Computed values

According to DFT-r2SCAN, Au7Cu5 (C2/m) has a states at Fermi level with spin-orbit coupling of 0.27 per eV per atom.

At the DFT-r2SCAN level, NiRh2Ir9 (P4/mmm) shows a states at Fermi level with spin-orbit coupling of 0.98 per eV per atom and a cohesive energy with spin-orbit coupling of 6.04 eV/atom.

At the DFT-r2SCAN level, RuHf2Si2 (P4/mbm) shows a states at Fermi level with spin-orbit coupling of 0.30 per eV per atom and a cohesive energy with spin-orbit coupling of 6.42 eV/atom.

According to DFT-r2SCAN, LaY2Sn (P4/mmm) has a states at Fermi level with spin-orbit coupling of 0.95 per eV per atom.

According to DFT-r2SCAN, IrMnCrTi (F-43m) has a states at Fermi level with spin-orbit coupling of 0.04 per eV per atom and a cohesive energy with spin-orbit coupling of 4.95 eV/atom.

According to DFT-r2SCAN, AuAgPd2Ba6 (R3) has a states at Fermi level with spin-orbit coupling of 0.49 per eV per atom.

According to r2SCAN+rVV10, TaSeAt (F-43m) has a states at Fermi level with spin-orbit coupling of 0.49 per eV per atom.

At the r2SCAN+rVV10 level, VHf2Se6 (C2/m) shows a states at Fermi level with spin-orbit coupling of 0.37 per eV per atom.